{"formula": "Au3Cu3Sn2", "sg": "Amm2", "case": "+1.5% uniaxial strain along [100]", "xc": "GGA-PBEsol", "D(E) averaged from about 0.2 eV below to about 0.2 eV above EF [states/eV per atom]": 0.271, "longitudinal stress in uniaxial tension (+) or compression (−) [GPa]": 0.784}
{"formula": "CoFe", "sg": "No. 187", "case": "same cell size and shape as TiCo", "xc": "r²SCAN", "D(E) averaged from about 0.2 eV below to about 0.2 eV above EF [states/eV per atom]": 0.785, "Fermi velocity averaged over the Fermi surface [10⁵ m/s]": 3.443, "spin polarisation in the vicinity of the Fermi level [%]": -66.37, "maximum spin magnetic moment on a single atom [μ_B]": 3.028, "measured": "unstrained CoFe (Pm-3m): ordered moment 2.9 μB (for Fe, ordered alloy, neutron diffraction and magnetometer)"}
{"formula": "Ga2Se2Te", "case": "nanosheet", "xc": "GGA-PBE", "D(E) averaged from about 0.2 eV below to about 0.2 eV above EF [states/eV per atom]": 0.267}
{"formula": "AlGaNAs", "sg": "No. 156", "xc": "r2SCAN+rVV10", "D(E) averaged from about 0.2 eV below to about 0.2 eV above EF [states/eV per atom]": 0.068}
{"formula": "Bi2Pt", "sg": "No. 164", "case": "P-3m1 starting geometry", "xc": "rSCAN", "D(E) averaged from about 0.2 eV below to about 0.2 eV above EF [states/eV per atom]": 0.605}
{"formula": "RhAl2", "sg": "No. 123", "case": "shear strain of +4.5% between the [100] and [001] directions", "xc": "RPBE", "D(E) averaged from about 0.2 eV below to about 0.2 eV above EF [states/eV per atom]": 0.430, "Fermi velocity averaged over the Fermi surface [10⁵ m/s]": 7.023, "strain energy Es [meV atom⁻¹]": 5.674, "τ_shear [GPa]": 2.406}
{"formula": "Ba2TaRuO6", "sg": "P4/mmm", "xc": "GGA-PBEsol", "D(E) averaged from about 0.2 eV below to about 0.2 eV above EF [states/eV per atom]": 0.357, "spin polarisation in the vicinity of the Fermi level [%]": -14.69, "maximum spin magnetic moment on a single atom [μ_B]": 0.532}
{"formula": "Sn2FeTi5", "sg": "No. 38", "case": "under 15 GPa", "xc": "rVV10", "D(E) averaged from about 0.2 eV below to about 0.2 eV above EF [states/eV per atom]": 0.980, "spin polarisation in the vicinity of the Fermi level [%]": 18.99, "maximum spin magnetic moment on a single atom [μ_B]": 1.080}
{"formula": "Sn2Ag3Ni3", "sg": "No. 6", "xc": "AM05", "D(E) averaged from about 0.2 eV below to about 0.2 eV above EF [states/eV per atom]": 0.478}
{"formula": "MoHfS4", "sg": "P-6m2", "xc": "DFT-LDA", "D(E) averaged from about 0.2 eV below to about 0.2 eV above EF [states/eV per atom]": 0.209, "G_VRH [GPa]": 28.74, "Young's modulus E in the Hill approximation [GPa]": 74.36, "elastic stiffness c11 [GPa]": 183.1, "elastic stiffness c12 [GPa]": 76.42, "elastic stiffness c13 [GPa]": 13.77}
{"formula": "Ru4NbMoTi2", "sg": "No. 47", "xc": "AM05", "D(E) averaged from about 0.2 eV below to about 0.2 eV above EF [states/eV per atom]": 0.844}
{"formula": "Pt6MoNb", "sg": "No. 187", "xc": "GGA-PBEsol", "D(E) averaged from about 0.2 eV below to about 0.2 eV above EF [states/eV per atom]": 0.593}
{"formula": "SnInAg6", "sg": "No. 123", "case": "(001) biaxial strain, ε∥ = +3%, ε⊥ = 0", "xc": "GGA-PBEsol", "remark": "doubtful", "D(E) averaged from about 0.2 eV below to about 0.2 eV above EF [states/eV per atom]": 0.346}
{"formula": "Zr3CN2", "sg": "No. 139", "xc": "GGA-PBEsol", "D(E) averaged from about 0.2 eV below to about 0.2 eV above EF [states/eV per atom]": 0.270, "free-carrier plasma energy averaged over all directions [eV]": 6.519, "intraband plasma frequency ωp (E ∥ ab) [eV]": 7.067, "free-carrier plasma energy in the c direction [eV]": 5.254, "orientation-averaged ρλ product [10⁻¹⁶ Ω m²]": 10.19, "in-plane ρ0 × λ (⊥ c) [10⁻¹⁶ Ω m²]": 8.836}
{"formula": "Sn2Cu2AuAg3", "sg": "No. 6", "xc": "PBE+D3", "D(E) averaged from about 0.2 eV below to about 0.2 eV above EF [states/eV per atom]": 0.264}
{"formula": "OsNbLi2S6", "sg": "No. 148", "xc": "WC", "D(E) averaged from about 0.2 eV below to about 0.2 eV above EF [states/eV per atom]": 0.706}